With r2SCAN+rVV10, we obtain for a Ti atom (in Cl3Ti; bonded to 3 Cl, and to 2 N of the surface) of the adsorbed product of the step TiCl4 → TiCl3* + Cl* on bare AlN(10-10) (coverage 1.08 per nm²) (remark: the product may have lower forms) a Ti-Cl bond length (min) of 2.24 Å, a maximum bond distance r_max(Ti–Cl) of 2.55 Å, a length of the shortest bond from titanium to surface nitrogen of 1.78 Å, a distance from Ti to the farthest surface N atom bonded to it of 2.13 Å and a vertical position with respect to the top non-H surface atom prior to adsorption of 1.6 Å.